r2SCAN+rVV10 shifted to the HSE06 gap run on C₃₀H₂₂N₂ (space group No. 2) finished: refractive index at long wavelengths = 1.97, electronic permittivity = 3.87, refractive index at 589 nm = 2.13, birefringence at long wavelengths = 0.515, birefringence at 589 nm = 0.797, onset of direct absorption at 1 per μm = 2.90 eV
r2SCAN+U shifted to the HSE06 gap run on FeAcPb₂O₆ (space group No. 146) finished: refractive index at long wavelengths = 2.34, electronic permittivity = 5.46, refractive index at 589 nm = 2.53, birefringence at long wavelengths = 0.050, birefringence at 589 nm = 0.013, onset of direct absorption at 1 per μm = 2.38 eV
r2SCAN+U shifted to the HSE06 gap run on NiKPO₄ (space group No. 148) finished: refractive index at long wavelengths = 1.62, electronic permittivity = 2.64, refractive index at 589 nm = 1.64, birefringence at long wavelengths = 0.004, birefringence at 589 nm = 0.005, Abbe number = 58
r2SCAN shifted to the HSE06 gap run on Sr2AgF6 (space group Cmce) finished: refractive index at long wavelengths = 1.54, electronic permittivity = 2.38, refractive index at 589 nm = 1.56, birefringence at long wavelengths = 0.043, birefringence at 589 nm = 0.050, Abbe number = 40